DFT results

rhombohedral Mg$_3$Nb$_4$CrC$_8$ in R$\bar{3}$m, No. 166 by DFT (PBEsol) → magnetic moment 0.00 μ_B/atom